the study of adsorption in BEEF-vdW (on RPBE's structures) run on Zr5BSb3 [P63/mcm, #193], (10-10) surface plane finished: BEEF-vdW ensemble uncertainty in the H adsorption energy = 0.07 eV, BEEF-vdW ensemble standard deviation of the OH adsorption energy = 0.23 eV, Bayesian error estimate (BEEF-vdW) for the difference in hydrogen and OH adsorption energies = 0.17 eV
the study of adsorption in BEEF-vdW (on RPBE's structures) run on Co2Al [P-3m1], (11-20) surface finished: BEEF-vdW ensemble uncertainty in the H adsorption energy = 0.07 eV, BEEF-vdW ensemble standard deviation of the CO adsorption energy = 0.12 eV, Bayesian error estimate (BEEF-vdW) for the difference in hydrogen and CO adsorption energies = 0.07 eV
the study of adsorption in BEEF-vdW (on RPBE's structures) run on kingstonite (Rh3S4) [C2/m], (001) surface, slab: large finished: BEEF-vdW ensemble uncertainty in the H adsorption energy = 0.19 eV
the study of adsorption in BEEF-vdW (on RPBE's structures) run on NbSn [P213, #198], (100) surface plane finished: BEEF-vdW ensemble uncertainty in the H adsorption energy = 0.08 eV, BEEF-vdW ensemble uncertainty in the N adsorption energy = 0.19 eV, σ_BEEF-vdW(ΔE_ads(H) − ΔE_ads(N)) = 0.16 eV
the study of adsorption in BEEF-vdW (on RPBE's structures) run on Ti5VC3 [C2/m, #12], (11-1) surface plane finished: BEEF-vdW ensemble uncertainty in the H adsorption energy = 0.11 eV
the study of adsorption in BEEF-vdW (on RPBE's structures) run on Ru5Ir [P-62m, #189], (0001) surface plane finished: BEEF-vdW ensemble uncertainty in the H adsorption energy = 0.10 eV, BEEF-vdW ensemble uncertainty in the S adsorption energy = 0.23 eV, σ_BEEF-vdW(ΔE_ads(H) − ΔE_ads(S)) = 0.16 eV
the study of adsorption in BEEF-vdW (on RPBE's structures) run on Ti3N2 [R-3c], (01-12) surface finished: BEEF-vdW ensemble uncertainty in the H adsorption energy = 0.06 eV
the study of adsorption in BEEF-vdW (on RPBE's structures) run on Au2TiAl [Fm-3m, #225], (110) surface plane finished: BEEF-vdW ensemble uncertainty in the H adsorption energy = 0.11 eV, BEEF-vdW ensemble standard deviation of the CO adsorption energy = 0.33 eV, Bayesian error estimate (BEEF-vdW) for the difference in hydrogen and CO adsorption energies = 0.30 eV
the study of adsorption in BEEF-vdW (on RPBE's structures) run on Co2CrAl [Fm-3m, #225], (110) surface plane finished: BEEF-vdW ensemble uncertainty in the H adsorption energy = 0.08 eV, BEEF-vdW ensemble uncertainty in the S adsorption energy = 0.18 eV, σ_BEEF-vdW(ΔE_ads(H) − ΔE_ads(S)) = 0.15 eV
the study of adsorption in BEEF-vdW (on RPBE's structures) run on C49-TiSi2, (010) surface plane finished: BEEF-vdW ensemble uncertainty in the H adsorption energy = 0.15 eV, BEEF-vdW ensemble standard deviation of the OH adsorption energy = 0.21 eV, Bayesian error estimate (BEEF-vdW) for the difference in hydrogen and OH adsorption energies = 0.10 eV
the study of adsorption in BEEF-vdW (on RPBE's structures) run on Mo2CoB2 [Immm, #71], (112) surface plane finished: BEEF-vdW ensemble uncertainty in the H adsorption energy = 0.08 eV, BEEF-vdW ensemble standard deviation of the CO adsorption energy = 0.16 eV, Bayesian error estimate (BEEF-vdW) for the difference in hydrogen and CO adsorption energies = 0.09 eV
the study of adsorption in BEEF-vdW (on RPBE's structures) run on Nb7B4C4 [Immm], (001) surface finished: BEEF-vdW ensemble uncertainty in the H adsorption energy = 0.21 eV, BEEF-vdW ensemble standard deviation of the OH adsorption energy = 0.27 eV, Bayesian error estimate (BEEF-vdW) for the difference in hydrogen and OH adsorption energies = 0.11 eV